Formula	Symmetry	Theory	Remark	Result
ScAlN2	P3m1	DFT-PBE	-	a-axis lattice constant 3.338 Å; cell parameter along the c axis 5.200 Å; mass density 3.308 g/cm3; mean nearest-neighbour distance 1.953 Å
manganese rhodium antimonide (MnRhSb₆)	C2/m, monoclinic	DFT-PBEsol	-	average volume per atom 24.5 Å³/atom
lanthanum lutetium gallium oxide (LaLuGa₂O₆)	P4/mmm, tetragonal	DFT (r2SCAN)	-	electron band mass 0.57 m₀
TiHI	P63/mmc	DFT (r2SCAN)	doubtful: it includes the strain energy of another functional's geometry	E_form -0.22 eV per atom